{"compound": "InGa5PAs5", "space_group": "P2", "system": "Se substituting for As (site 3 of 3), 1 in 10", "method": "PBEsol", "remark": "doubtful", "substitution energy [eV]": 0.17}
{"compound": "Rb3KAg2P2 (rubidium potassium silver phosphide)", "space_group": "#6", "system": "neutral K vacancy (VK), supercell size: 32 atoms, reference: pure elements", "method": "PBEsol", "defect formation energy [eV]": 1.28}